We ran PBEsol ΔSCF on r²SCAN+rVV10 geometries on a surface O atom (bonded to 2 Sn, and to Ga of the adsorbate; 0.7 Å below the adsorbate-free surface's top heavy atom; one of 2 alike) beside the adsorbed product of the step O-H* + O-GaMe2* → (O)2GaMe* + CH4 (earlier: GaMe3 binds at O-H and loses Me as CH4) on hydroxylated rutile SnO2(110) with terminal OH groups at 4.7 per nm² and bridging OH groups at 4.7 per nm² (adsorbate coverage of 0.78 per nm²) (remark: its lab check passed, but had no case like this; the product may have lower forms) and found that its EB(O 1s) (adsorbate-free surface E_vac = 0, calibrated to one experimental line) is 535.44 eV and its O 1s binding energy shift relative to the substrate peak is -0.50 eV. When an O atom (bonded to C; accepting an H bond from O) of intact adsorbed acetylacetone (enol) on ZnO(0001) (wurtzite, hydroxylated, 5.6 bridging OH/nm²) (adsorbate coverage of 0.92 per nm²) is calculated with r²SCAN ΔSCF on r²SCAN+rVV10 geometries (remark: the slab has an unscreened polarization field; the slab's own field lowers the top's lines by roughly 0.2 eV against the substrate's; at best metastable, as a reacted form is lower; a bond of the surface opens), the EB(O 1s) (adsorbate-free surface E_vac = 0, calibrated to one experimental line) is 534.61 eV, the O 1s binding energy shift relative to the substrate peak is 1.34 eV and the initial-state contribution to the O 1s core-level shift relative to the substrate peak is 0.55 eV. We ran PBEsol ΔSCF on r²SCAN+rVV10 geometries on a surface O atom (bonded to H and Al, and to Hf of the adsorbate; donating an H bond to O; 0.1 Å above the adsorbate-free surface's top heavy atom) beside reacted Hf(NMe2)4 (turned into C8H26HfN4 (with H2 from the slab, on O)) on AlN(0001) with its top Al layer fully capped by OH and H2O in a 3:1 ratio (adsorbate coverage of 1.00 per nm²) (remark: its lab check passed, but had no case like this; the slab has an unscreened polarization field; the surface is metastable, as it has a lower form; the slab's own field lowers the top's lines by roughly 0.55 eV against the substrate's; other products may be lower) and found that its EB(O 1s) (adsorbate-free surface E_vac = 0, calibrated to one experimental line) is 536.88 eV. We ran HSE06 ΔSCF on r²SCAN+rVV10 geometries on an O atom (in C6H17HfN2O; bonded to H and Hf) of the adsorbed product of the step O-Hf(NEtMe)3* + H2O → O-Hf(NEtMe)2(OH)* + HNEtMe (earlier: Hf(NEtMe)4 binds at O-H and loses NEtMe as HNEtMe) on a-InGaZnO4 (6.9 OH/nm²) (adsorbate coverage of 0.86 per nm²) (remark: its lab check passed, but had no case like this; one small patch, and a learned potential made the glass; the surface is metastable, as it has a lower form; the product may have lower forms) and found that its EB(O 1s) (adsorbate-free surface E_vac = 0, calibrated to one experimental line) is 535.87 eV and its O 1s binding energy shift relative to the substrate peak is 1.33 eV.